Ge2 Ni4 Sc1 [P4$_{2}$/mnm], (201) surface, no spin
functional: DFT (r2SCAN)
vacuum work function: 4.43 eV